## HfSiO4 (I41/amd), B on Si's site next to P on Si's site, charge 0, atom: O with 1 P at 1.54 Å and 2 Hf at 2.22 to 2.32 Å, 1.5 Å from the defect
DFT-r2SCAN results
ground-state Bader charge of O: -1.48 e
change in O Bader charge relative to the perfect crystal: 0.00 e

## alpha-quartz GeO2 (P3121), Si on Ge's site next to Si on Ge's site, charge 0
DFT-r2SCAN results
Bader charge of one O atom 3.0 Å from the defect center: -1.26 e
mean Bader charge per atom for 2 Ge atoms lying 3.5 Å from the defect center: 2.53 e
mean Bader charge per atom for 2 Ge atoms lying 3.8 Å from the defect center: 2.54 e
Bader charge of one Ge atom 4.1 Å from the defect center: 2.54 e
Bader charge of one Ge atom 4.5 Å from the defect center: 2.54 e

## beta-Ga2O3 (C2/m), Ge_Ga-Be_Ga complex, charge state 0, at the Ga site coordinated by 4 O at 1.84–1.87 Å
DFT-r2SCAN results
Bader charge of one O atom 0.9 Å from the defect center: -1.36 e
Bader charge of one O atom 2.2 Å from the defect center: -1.42 e
Bader charge of one O atom 2.3 Å from the defect center: -1.40 e
mean Bader charge per atom for 2 O atoms lying 2.4 Å from the defect center: -1.30 e
Bader charge of one Ga atom 2.9 Å from the defect center: 1.99 e
Bader charge of one O atom 3.0 Å from the defect center: -1.40 e

## pristine tantalum (110) substrate, O atom (in CO; bonded to C, and to 2 Ta of the surface) of reacted W(CO)6 (split into C5O5W (on Ta) and CO (on Ta)), adsorbed at a surface density of 0.81 × 10¹⁴ per cm²
r2SCAN on r2SCAN+rVV10 geometries results
remark: other products may be lower
ground-state Bader charge of O: -1.19 e
net Bader charge of the core-ionized oxygen atom, core-hole charge included: -0.77 e
core-hole-induced increase in the adsorbate's Bader electron count (overestimates CT): 0.77

## bare, unpassivated (-111) surface of the monoclinic polymorph of ZrO2, O atom (bonded to C; 2.9 Å above the adsorbate-free surface's top heavy atom; one of 2 alike) of intact adsorbed W(CO)6, adsorbed at a surface density of 0.75 × 10¹⁴ per cm²
r2SCAN on r2SCAN+rVV10 geometries results
ground-state Bader charge of O: -1.16 e
net Bader charge of the core-ionized oxygen atom, core-hole charge included: -0.69 e
core-hole-induced increase in the adsorbate's Bader electron count (overestimates CT): 0.14
CLS_max − CLS_min for O 1s over like atoms (initial state): 0.20 eV

## monoclinic HfO2 (P21/c), Ag on Hf's site, charge +1
DFT-r2SCAN results
mean Bader charge per atom for 2 O atoms lying 2.0 Å from the defect center: -1.00 e
q_Bader(O) at 2.1 Å from the defect centre (mean of 2 atoms, lower-valued of 2 distinct sets there): -1.15 e
q_Bader(O) for one atom 2.1 Å from the defect center (higher of 2 distinct values at this distance): -1.04 e
Bader charge of one O atom 2.2 Å from the defect center: -1.15 e
Bader charge of one O atom 2.8 Å from the defect center: -1.29 e
Bader charge of one Hf atom 3.2 Å from the defect center: 2.65 e

## hydroxylated bixbyite In2O3(111), with 3.4 bridging OH per nm², surface O atom (bonded to H and 3 In; donating an H bond to F; 0.9 Å below the adsorbate-free surface's top heavy atom) beside reacted HF (split into F (on In) and H (on O)), coverage 0.56 per nm²
r2SCAN on r2SCAN+rVV10 geometries results
remark: other products may be lower
ground-state Bader charge of O: -1.31 e
net Bader charge of the core-ionized oxygen atom, core-hole charge included: -0.86 e

## bare hexagonal La2O3(0001), surface O atom (bonded to 4 La; 0.7 Å below the adsorbate-free surface's top heavy atom) beside intact adsorbed aniline, coverage 0.83 per nm²
r2SCAN on r2SCAN+rVV10 geometries results
remark: a little less sure, as it converged slowly
net Bader charge of the core-ionized oxygen atom, core-hole charge included: -0.85 e

## hydroxylated rutile SnO2(110), with 4.7 terminal OH and 4.7 bridging OH per nm², surface O atom (bonded to H and Sn, and to Ga of the adsorbate; donating an H bond to O; 0.1 Å above the adsorbate-free surface's top heavy atom) beside the adsorbed product of the step O-H* + GaMe3 → O-GaMe2* + CH4, coverage 0.78 per nm²
r2SCAN on r2SCAN+rVV10 geometries results
remark: the product may have lower forms
ground-state Bader charge of O: -1.28 e
net Bader charge of the core-ionized oxygen atom, core-hole charge included: -0.81 e

## alpha-Al2O3, Zr_Al-F_O complex, q = -2
DFT-r2SCAN results
Bader charge of one O atom 3.5 Å from the defect center: -1.67 e

## bare, distorted (100) surface of cubic TaN, O atom (bonded to C and Si, and to Ta of the surface; O-C 1.44 Å, O-Si 1.70 Å, O-surface Ta 2.23 Å) of intact adsorbed Si(OEt)4, adsorbed at a surface density of 0.65 × 10¹⁴ per cm²
r2SCAN on r2SCAN+rVV10 geometries results
remark: the thin slab distorts; the surface is metastable, as it has a lower form; the hole is probably overscreened in this small cell
net Bader charge of the core-ionized oxygen atom, core-hole charge included: -0.81 e
core-hole-induced increase in the adsorbate's Bader electron count (overestimates CT): 0.39

## anatase O2Ti, Y_Ti-Al_Ti complex, charge 0, atom: O with 1 O at 1.50 Å, 1 Al at 1.90 Å, 1 Ti at 2.13 Å and 1 Y at 2.28 Å, 1.9 Å from the defect
DFT-r2SCAN results
ground-state Bader charge of O: -0.81 e
change in O Bader charge relative to the perfect crystal: 0.35 e